Calculated properties

Compound & Space group & Case & Theory & Remark & Result \\
\hline
Ga7AlO12 & P-1 & Mg on Al's site & r²SCAN with HSE06 band edges & further charges may be stable & zero-phonon line energy E$_{ZPL}$ for capture of an electron by the defect with charge 0 3.13 eV; Franck–Condon shift for electron capture at charge 0 1.08 eV; mean energy of the phonons coupled to electron capture by a center of charge 0 60 meV; lower bound on the HR factor for electron capture at charge 0 17.9; classical electron capture barrier for charge state 0 0.97 eV; luminescence peak if a centre of charge 0 captures an electron radiatively 2.05 eV \\
AlAs (aluminium arsenide) & - & Hf diffusing interstitially, zinc-blende, q = +1, unpaired electrons: 3 & RPA+ on r²SCAN's orbitals & If the spin changes on the way, to 1 unpaired electrons, the barrier in r2SCAN could be as low as 1.39 eV & ΔE$_m$ for three-dimensional migration 2.19 eV \\
Ag(AsF$_6$)F (011) surface & Pnma & F-terminated, with F beneath & DFT-r2SCAN & - & F surface-atom displacement along the outward normal, referenced to the slab center -0.01 Å \\
La$_3$InO$_6$ & Cmc2$_1$ & substitutional N impurity at the O site (N$_{\mathrm{O}}$), at (0, 0.47, 0.73), Wyckoff 4a & r²SCAN with HSE06 band edges & further charges may be stable & emission linewidth at 300 K for electron capture by the 0 charge state 0.58 eV \\